titanium disilicide (TiSi$_{2}$) [Cmcm, No. 63], interstitial O diffusion, at the highest saddle for diffusion along [001], O next to 3 Si and 1 Ti | DFT (r2SCAN) (remark: rough, from a coarse k-mesh) | relaxation volume 11.1 Å³
pentatungsten trisilicide (W$_{5}$Si$_{3}$) [I4/mcm, No. 140], point defect $\mathrm{Si_{i}}$ | DFT (r2SCAN) (remark: another form has nearly the same energy) | relaxation volume (192-site supercell) 17.9 Å³ | distance from the defect atom to the nearest Si atom 2.25 Å | Bader charge of the Si defect atom 0.07 e
alpha-quartz GeO2 [P3121], interstitial B, in the lowest form on its migration path | hybrid DFT (HSE06) (remark: not checked against measurements) | relaxation volume (charge +1, Fermi level at the valence band top) 9.7 Å³ | relaxation volume (charge +1, Fermi level at the conduction band bottom) 18.6 Å³
IGZO (InGaZnO$_{4}$) [P2/m, No. 10], $\mathrm{N_{O}}$–$\mathrm{Li_{Zn}}$ complex, with its cations ordered, in its lowest form at each charge | DFT (r2SCAN) (remark: not checked against measurements) | relaxation volume (charge -1, Fermi level at the valence band top) -1.4 Å³ | relaxation volume (charge -1, Fermi level at the conduction band bottom) -4.6 Å³
wurtzite GaN [P63mc], As on N's site next to As on N's site, in its lowest form at each charge | hybrid DFT (HSE06) (remark: not checked against measurements) | relaxation volume (charge +1, Fermi level at the valence band top) 33.4 Å³ | relaxation volume (charge +1, Fermi level at the conduction band bottom) 39.5 Å³ | slope of the formation energy with tensile biaxial strain in the (001) plane (charge +1, Fermi level at the valence band top) -563 meV/% | slope of the formation energy with tensile strain under uniaxial stress along [100] (charge +1, Fermi level at the valence band top, minimum over orientations) -235 meV/% | slope of the formation energy with tensile strain under uniaxial stress along [100] (charge +1, Fermi level at the valence band top, maximum over orientations) -103 meV/%
aluminum nitride (AlN), point defect $\mathrm{Se_{N}}$, in its lowest form at each charge | DD-r²SCAN (remark: not checked against measurements) | relaxation volume (charge 0) 17.8 Å³ | slope of the formation energy with tensile biaxial strain in the (001) plane (charge 0) -328 meV/% | slope of the formation energy with tensile strain under uniaxial stress along [100] (charge 0, minimum over orientations) -123 meV/% | slope of the formation energy with tensile strain under uniaxial stress along [100] (charge 0, maximum over orientations) -105 meV/%
sapphire (alumina), point defect $\mathrm{N_{O}}$, in its lowest form at each charge | DD-r²SCAN (remark: not checked against measurements) | relaxation volume (charge -1, Fermi level at the valence band top) 3.2 Å³ | relaxation volume (charge -1, Fermi level at the conduction band bottom) -4.8 Å³ | slope of the formation energy with tensile biaxial strain in the (001) plane (charge -1, Fermi level at the valence band top) -178 meV/% | slope of the formation energy with tensile strain under uniaxial stress along [100] (charge -1, Fermi level at the valence band top, minimum over orientations) -68 meV/% | slope of the formation energy with tensile strain under uniaxial stress along [100] (charge -1, Fermi level at the valence band top, maximum over orientations) -52 meV/%
HfO2 [Pca21], Sc on Hf's site, in its lowest form at each charge | DD-r²SCAN (remark: not checked against measurements) | relaxation volume (charge -1, Fermi level at the valence band top) 1.0 Å³ | relaxation volume (charge -1, Fermi level at the conduction band bottom) -0.8 Å³ | slope of the formation energy with tensile biaxial strain in the (001) plane (charge -1, Fermi level at the valence band top) -8 meV/% | slope of the formation energy with tensile strain under uniaxial stress along [100] (charge -1, Fermi level at the valence band top) 20 meV/%